First-principles data

RPBE run on Ni3IrGe2Si2 in Pm, (001) in-plane biaxial strain of +1% finished: N(E) within ~0.2 eV of EF = 0.292 states/eV per atom
DFT (LDA) run on intermetallic Ru5Pt in P-6m2 finished: N(E) within ~0.2 eV of EF = 0.904 states/eV per atom